Computed values

MACE-MPA-0 (machine-learned potential) run on cesium neptunium bromide Cs₂NpBr₆ in Fm3̄m (remark: not the ground state) finished: vL (polycrystal) = 2.067 km s⁻¹, polycrystalline transverse sound velocity = 1.198 km s⁻¹, elastic Debye temperature θD = 114.4 K
PET-OMat-S (machine-learned potential) run on rhenium tungsten oxide ReW₃O₁₂ in Im3̄m finished: vL (polycrystal) = 7.714 km s⁻¹, polycrystalline transverse sound velocity = 4.499 km s⁻¹, elastic Debye temperature θD = 613.2 K
SevenNet-l3i5 (machine-learned potential) run on W₂CrMn intermetallic in Fm3̄m, on the lattice of Nb2CrMn finished: vL (polycrystal) = 3.754 km s⁻¹, polycrystalline transverse sound velocity = 1.868 km s⁻¹, elastic Debye temperature θD = 254.5 K
SevenNet-0 (machine-learned potential) run on TiMn₂Ga intermetallic in Fm3̄m finished: vL (polycrystal) = 5.872 km s⁻¹, polycrystalline transverse sound velocity = 2.852 km s⁻¹, elastic Debye temperature θD = 403.7 K
MACE-MPA-0 (machine-learned potential) run on rock-salt InN in Fm3̄m, at 1 GPa finished: vL (polycrystal) = 6.068 km s⁻¹, polycrystalline transverse sound velocity = 3.408 km s⁻¹, elastic Debye temperature θD = 481.9 K [measured: InN (wurtzite, P63mc) at ambient pressure: Debye temperature 660 K (calorimetric, calorimetry)]
MACE-MPA-0 (machine-learned potential) run on Mo₂CrMn intermetallic in Fm3̄m finished: vL (polycrystal) = 6.681 km s⁻¹, polycrystalline transverse sound velocity = 3.478 km s⁻¹, elastic Debye temperature θD = 486.6 K
r2SCAN meta-GGA run on SrPdFeAl₅ intermetallic in Imm2 finished: vL (polycrystal) = 5.684 km s⁻¹, polycrystalline transverse sound velocity = 3.366 km s⁻¹, elastic Debye temperature θD = 418.8 K
DFT (PBEsol) run on BaSrHgPb in F-43m finished: vL (polycrystal) = 2.702 km s⁻¹, polycrystalline transverse sound velocity = 1.566 km s⁻¹, elastic Debye temperature θD = 159.3 K
MACE-MPA-0 (machine-learned potential) run on IrMn₇ intermetallic in Fm3̄m finished: vL (polycrystal) = 5.024 km s⁻¹, polycrystalline transverse sound velocity = 2.874 km s⁻¹, elastic Debye temperature θD = 417.7 K
HSE12s run on Hf2ZrCrN4 in Pmmm finished: vL (polycrystal) = 6.925 km s⁻¹, polycrystalline transverse sound velocity = 4.181 km s⁻¹, elastic Debye temperature θD = 616.1 K
SevenNet-0 (machine-learned potential) run on CoRu7 in Fm-3m finished: vL (polycrystal) = 5.068 km s⁻¹, polycrystalline transverse sound velocity = 1.335 km s⁻¹, elastic Debye temperature θD = 189.8 K
r2SCAN meta-GGA run on zinc-blende HgSe in F4̄3m finished: vL (polycrystal) = 2.956 km s⁻¹, polycrystalline transverse sound velocity = 1.325 km s⁻¹, elastic Debye temperature θD = 143.7 K [measured: Debye temperature 152 K (zinc blende, from elastic constants)]